Calculated properties

V_O–Ca_La in rhombohedral perovskite lanthanum aluminium oxide (charge +1, atom: Ca with 11 O at 2.44 to 2.87 Å and 2 Al at 3.12 to 3.13 Å, part of the defect) was studied in PBEsol ΔSCF on r²SCAN geometries (remark: such values missed their lab check, which had only other elements), where its ΔEB(Ca 2p) relative to Ca_La (q = -1) equals 0.21 eV.

Within HISS, Al_Ge at a Ge dangling bond with two Ge and one O back-bonds near the Ge(001)/GeO₂ interface (located in Ge, interface 1 at a distance of 0.8 Å) (remark: one site in one model; one charge is only metastable; the defect moves or rebonds away from this site; a nearby site is lower; a lower state of another sort isn't counted; the same calculation in HSE06 missed its lab check) is found to have an energy of the 0/-1 charge transition level above the valence-band maximum of germanium of -0.02 eV.

a (111) CaTiO₃/CaZrO₃ perovskite SL (2/2 period, free-standing, monoclinic Pc, apc ≤ bpc ≤ cpc) was studied in r²SCAN+rVV10 (remark: not checked against measurements), where its average Ti polar off-centering along a equals 0.019 Å, its mean polar off-centring of titanium along the b axis equals 0.008 Å, its average polar displacement of Ti along c equals 0.008 Å and its polarization P from ionic displacements and formal charges equals 0.2 μC cm⁻².

Within r²SCAN + transition-state theory with a kT/h prefactor, the oxygen vacancy (V_O) close to the interface of indium-terminated InAs(001) with Al₂O₃ (0.4 Å into the amorphous Al2O3 from interface 1, the upper cation-terminated (001) face of InAs against Al2O3, total charge +1, reaction: H in the O vacancy → the vacancy + H on a nearby anion) (remark: one path at one site in one model; an end point may not be fully relaxed; may include a change elsewhere in the stack; not checked against measurements) is found to have a log10 of the forward rate constant (s⁻¹) from the ZPE-corrected barrier at 125 °C of -8.2, a log10 of the forward rate constant (s⁻¹) from the ZPE-corrected barrier at 400 °C of 0.7, a zero-point-corrected log10 of the reverse reaction rate in s⁻¹ at 125 °C of 3.0 and a zero-point-corrected log10 of the reverse reaction rate in s⁻¹ at 400 °C of 7.3.

Within HSE, Fe_Ti in rutile titanium(IV) oxide [P4₂/mnm] (atoms exchanged with reservoirs of the pure elements) (remark: a hybrid suits this metal reservoir poorly; not checked against measurements) is found to have a midgap formation energy of 5.18 eV, a preferred defect charge q with the electron chemical potential at mid-gap of -1 e, a formation energy (charge +3, Fermi level at VBM) of 4.58 eV, a formation energy (charge 0, Fermi level at VBM) of 6.24 eV, a formation energy (charge -1, Fermi level at VBM) of 6.89 eV and a formation energy (charge -2, Fermi level at VBM) of 9.49 eV.

Within r²SCAN, Tc_In in zinc-blende indium monophosphide (spin state with total moment 2 μB for defect charge +2 and 1 μB for defect charge +1) (remark: one charge would lose its carrier to a band; this method missed its lab check) is found to have an ε(2+/+) − Ev of -0.03 eV and an Ec − ε(2+/+) of 1.06 eV.

Within r²SCAN with semicore states, a Ga atom (bonded to 5 O at 1.83 to 2.00 Å) in amorphous In-Ga-Zn oxide (In:Ga:Zn = 2:3:1) (defect-free, quenched sample 6) (remark: such values missed their lab check; a learned potential made the glass) is found to have a ⁷¹Ga C_Q of -11.3 MHz.

An O atom (neighbours Ga at 1.87 Å (which has 4 O), Ga at 1.87 Å (4 O), Zn at 2.04 Å (4 O), Zn at 2.41 Å (4 O); 3.22 Å from the defect) at an O vacancy holding one H (charge -1; as H on metal; the missing O was bonded to 1 Ga and 2 Zn; nearest metals Zn at 1.5 Å, Zn at 2.1 Å, Ga at 2.7 Å, Ga at 2.9 Å and Ga at 3.4 Å) in a-GaZnO (Ga:Zn = 1:1) was studied in r²SCAN (remark: not checked against measurements; a learned potential made the glass; metals trap two of the electrons; without the cell's charged background, about 0.2 eV higher per unit of positive charge; with the core hole its sign may differ), where its ΔEB(O 1s, initial state) with respect to the pristine-film O average equals 0.30 eV and its O 1s binding energy shift in the initial-state approximation, relative to the same atom without the defect equals -0.58 eV.